At the DFT (PBEsol) level, LaAgGa₂Al in I4̄m2 shows a cell volume per atom of 19.9 Å^3/atom.

At the rev-vdW-DF2 level, Mo₂Al in I4/mcm shows a cell volume per atom of 15.3 Å^3/atom.

At the DFT-LDA level, HfCuSn in F4̄3m shows a cell volume per atom of 18.5 Å^3/atom.

According to DFT (PBEsol), chalcopyrite CdSnSb₂ has a cell volume per atom of 34.2 Å^3/atom.

At the r2SCAN meta-GGA level, ordered Mg₀.₇₅Zn₀.₂₅O in C2/m (at 6 GPa) shows a cell volume per atom of 9.1 Å^3/atom.

According to r2SCAN meta-GGA, HgSbO2I in P21/m has a cell volume per atom of 24.3 Å^3/atom.

At the HSE06 hybrid DFT level, Ca₅MgSSe₅ in Cm shows a cell volume per atom of 24.8 Å^3/atom.

According to PET-MAD-S 1.6 (machine-learned potential), SrPd₂Al₃ in P6/mmm has a cell volume per atom of 18.8 Å^3/atom.